The band of the O-H stretch of OH bonded to two Al (the lower in wavenumber of 2 such; one mode per cell) at the reacting site before the step O-H* + MoCl5 → O-MoCl4* + HCl on (0001)-oriented α-Al2O3 with a hydroxylated surface (15.3 bridging OH sites/nm²) (1.4 nm² per periodic cell) was studied in GGA-PBEsol (remark: such values missed their lab check in r2SCAN+rVV10), where its harmonic wavenumber equals 3674 cm⁻¹.

Within r²SCAN, a C_{O}-Mg_{Zr} pair in monoclinic zirconium dioxide (charge +4, at a 3-fold site of O, C1 symmetry, local vibrational mode: the highest of 3) (remark: its lab check passed, but had no case like this) is found to have a harmonic wavenumber of 1613 cm⁻¹ and a harmonic wavenumber ν̃ with the defect's carbon-12 atom replaced by carbon-13 of 1568 cm⁻¹.

Within PBEsol at r2SCAN's lattice, a Mg_{Si}-H_{i} pair in β-silicon nitride (charge -1, C1 symmetry, local vibrational mode: the highest of 3 found about its light atoms, mainly a stretch of N-H) (remark: further local modes may be missing; rough, as the stretch pulls hard on its neighbours) is found to have a harmonic wavenumber of 2739 cm⁻¹.

The band of the bend of SiH bonded to two Cl and O (mixed with the skeletal bend at SiH bonded to two Cl and O; the higher in wavenumber of 2 such; one mode per cell) at the reacting site before the step O-SiHCl2* + H2O → O-SiHCl(OH)* + HCl (earlier: SiHCl3 binds at O-H and loses Cl as HCl) on amorphous SiO2 with 4.1 OH/nm² (1.5 nm² per periodic cell) was studied in GGA-PBEsol (remark: such values missed their lab check in r2SCAN+rVV10; one small patch, and a learned potential made the glass), where its harmonic wavenumber equals 806 cm⁻¹.

The band of the antisymmetric N-H stretch of NH2 bonded to two Ru (one mode per cell) at the reacting site after the step NH3 → NH2* + H* (NH3 dissociates at a bond to H) on Ru(0001) (clean) (1.0 nm² per periodic cell) was studied in rev-vdW-DF2 (remark: such values missed their lab check in r2SCAN+rVV10; the product may have lower forms), where its harmonic wavenumber equals 3385 cm⁻¹.

The band of the rock of CH3 bonded to C (mixed with the C-C stretch of CH3 bonded to C; one mode per cell) at the reacting site after the step EtSH → SEt* + H* (EtSH dissociates at a bond to H) on Cu(111) (clean) (0.9 nm² per periodic cell) was studied in r2SCAN+rVV10 (remark: such values missed their lab check in r2SCAN+rVV10; the product may have lower forms), where its harmonic wavenumber equals 971 cm⁻¹ and its harmonic frequency of the deuterated isotopologue (D replacing H) equals 754 cm⁻¹.

C on O's site next to In on Hf's site in monoclinic HfO2 (P21/c) (charge 0, at a 3-fold site of O, C1 symmetry, local vibrational mode: the only one, mainly a stretch of O-C) was studied in HSE06 at r2SCAN's lattice (remark: its lab check passed, but had no case like this), where its harmonic wavenumber equals 932 cm⁻¹.

Within rev-vdW-DF2, the band of the rock of AsH2 bonded to Ge (mixed with the wag of AsH2 bonded to Ge; one mode per cell) at the reacting site after the step AsH3(g) → AsH2* + H* (at two bonded surface atoms (bare Ge and bare Ge)) on otherwise H-saturated Ge(110) surface (1.4 nm² per periodic cell) (remark: the product may have lower forms) is found to have a harmonic wavenumber of 580 cm⁻¹.